{"formula": "cubic AgCu4Zr(311) surface", "sg": "F-43m", "xc": "DFT-PBEsol", "surface energy per unit area [J/m²]": 1.93}
{"formula": "TbOsB2", "sg": "Pnma", "case": "(210) surface", "xc": "DFT-r2SCAN", "surface energy per unit area [J/m²]": 2.02}
{"formula": "orthorhombic B2Fe(101) surface", "sg": "Pnma", "case": "nonmagnetic calculation", "xc": "DFT-PBEsol", "surface energy per unit area [J/m²]": 3.20}
{"formula": "CrPt5", "sg": "Cmmm", "case": "(010) surface", "xc": "DFT-r2SCAN", "surface energy per unit area [J/m²]": 1.84}
{"formula": "rhombohedral In2Mg3Se6(10-10) surface", "sg": "R3", "xc": "r²SCAN+rVV10", "surface energy per unit area [J/m²]": 0.58}
{"formula": "monoclinic NiSr2(100) surface", "sg": "C2/m", "xc": "DFT-r2SCAN", "surface energy per unit area [J/m²]": 0.34}
{"formula": "Sc3Zn2Al", "sg": "Cmmm", "case": "(100) surface", "xc": "r²SCAN+rVV10", "surface energy per unit area [J/m²]": 1.56}
{"formula": "L21 MgNi2Sb(221) surface", "case": "nonmagnetic calculation", "xc": "DFT-PBEsol", "remark": "perhaps lowered by a distortion", "surface energy per unit area [J/m²]": 1.02}